{"compound": "IrZr", "space_group": "#63", "method": "r2SCAN meta-GGA", "mass density [g/cc]": 12.94, "energy relative to the most stable decomposition products [meV/atom]": 32, "cohesive energy (E_coh) [eV/atom]": 7.33, "total density of states (TDOS) at EF [per eV per atom]": 0.64}